Calculated properties

- La2Cu2Ga [Immm]: MACE-MPA-0 (machine-learned potential) (remark: doubtful: it relaxed to a cell whose proportions differ from the given one's by over 8%) lowest zone-centre optic mode frequency (negative when imaginary) 69.18 cm-1
- Nb2Mo2CN3 [P2/m]: PET-MAD-S 1.6 (machine-learned potential) lowest zone-centre optic mode frequency (negative when imaginary) 124.6 cm-1
- Mg6La2Ge3 [P-62m]: PET-OMAD-S (machine-learned potential) lowest zone-centre optic mode frequency (negative when imaginary) 73.62 cm-1
- Ni3AgAl4 [P4/mmm]: GGA-PBEsol lowest zone-centre optic mode frequency (negative when imaginary) 73.12 cm-1
- BeCuGaSe3 [Cm]: GGA-PBEsol lowest zone-centre optic mode frequency (negative when imaginary) 65.09 cm-1
- Y3PdAg2 [P-3m1]: MACE-MPA-0 (machine-learned potential) lowest zone-centre optic mode frequency (negative when imaginary) 45.44 cm-1
- Y2NiAs2 [P63/mmc]: GGA-PBEsol lowest zone-centre optic mode frequency (negative when imaginary) 38.14 cm-1
- BaPt2Zn2 [I4/mmm]: GGA-PBEsol lowest zone-centre optic mode frequency (negative when imaginary) 60.72 cm-1